DFT results

The (11-20) facet of Al2NP (R-3m, #166) (film thickness 9.4 Å) was studied in r2SCAN meta-GGA (remark: doubtful: it includes the strain energy of another functional's geometry), where its surface energy equals -0.01 J/m2.
Experiment gives Pd (fcc, Fm-3m) a mean surface energy of 2.1 J/m². Within PW91, the (111) facet of Pd (Fm-3m, #225) (film thickness 13.7 Å) (remark: doubtful: it includes the strain energy of another functional's geometry) is found to have a surface energy of 1.31 J/m2.
Within r2SCAN meta-GGA, the (11-20) facet of AgRu (P-6m2, #187) (film thickness 6.7 Å) (remark: doubtful: it includes the strain energy of another functional's geometry) is found to have a surface energy of 1.36 J/m2.
Within GGA-PBEsol, the (100) surface of HfZrO4 (Cmmm) (13.7 Å film) is found to have a surface energy of 1.02 J/m2.
Within GGA-PBEsol, the (10-10) facet of wurtzite BN (film thickness 13.2 Å) is found to have a surface energy of 2.30 J/m2.
Within GGA-PBEsol, the (10-10) facet of NiAl (R-3m, #166) (film thickness 5.5 Å) is found to have a surface energy of 1.86 J/m2.
Within PET-MAD-S 1.6 (machine-learned potential), the (001) facet of Mg6SiSn2 (Immm, #71) (film thickness 7.0 Å) is found to have a surface energy of 0.78 J/m2.
The (110) facet of tetragonal GeO2 (film thickness 15.7 Å) was studied in PBE+D3(BJ) (remark: doubtful: it includes the strain energy of another functional's geometry), where its surface energy equals 1.24 J/m2.
The (110) facet of In2Si2O7 (C2/m, #12) (film thickness 15.4 Å) was studied in MACE-MPA-0 (machine-learned potential), where its surface energy equals 0.80 J/m2.
Within LDA (VWN), the (0001) facet of Au3Mg2 (P-3m1, #164) (film thickness 16.8 Å) (remark: doubtful: it includes the strain energy of another functional's geometry) is found to have a surface energy of 0.83 J/m2.
The (110) facet of RuFe (Pm-3m, #221) (film thickness 8.4 Å) was studied in CHGNet 0.3.0 (machine-learned potential), where its surface energy equals 1.08 J/m2.
The (010) surface of In2Ga3As4Sb (Cm) (8.4 Å film) was studied in GGA-PBE (remark: doubtful: it includes the strain energy of another functional's geometry), where its surface energy equals 0.46 J/m2.